First-principles data

According to r2SCAN, the (100) surface of RhPdSn [Pnma] has an electron work function of 4.62 eV.